First-principles data

trigonal Rb6HgO2 (rubidium mercury oxide) (space group P-31m)
functional: DFT-HSE06
calculated band gap with spin-orbit coupling: 0.00 eV